SmSI [R-3m] was studied in r2SCAN+rVV10, where its average on-site force constant of Sm equals 130 N/m, its average on-site force constant of S equals 124 N/m and its average on-site force constant of I equals 46 N/m.

Within r²SCAN, MgPa4O10 [I4/m] is found to have an average on-site force constant of Mg of 38 N/m, an average on-site force constant of Pa of 320 N/m and an average on-site force constant of O of 134 N/m.